DFT results

* CrIrO₈Sc₂ (Cmmm, orthorhombic): LDA N(E) within ~0.4 eV of E_F 0.514 states/eV per atom, spin polarisation in the vicinity of the Fermi level 18.92 %, maximum local spin moment 1.351 μB
* cubic perovskite F₃KNi, neutral Va_Ni, simulation box of 40 atoms: vdW-DF2 computed widest band gap in the vicinity of the Fermi level 0.873 eV, computed ε(lowest unoccupied) − ε(highest occupied) 0.000 eV [lab value: undoped F3KNi (cubic perovskite, Pm-3m): band gap 6.2 eV (approximate value)]
* Fe₂Mn₃Si₃ (P6₃/mcm, hexagonal): TPSS N(E) within ~0.4 eV of E_F 0.714 states/eV per atom, spin polarisation in the vicinity of the Fermi level -40.44 %, maximum local spin moment 2.880 μB
* TaNbMo2S8 (Pmm2), Fe substituting for Nb, 1 in 4: r2SCAN+D3(BJ) N(E) within ~0.4 eV of E_F 0.233 states/eV per atom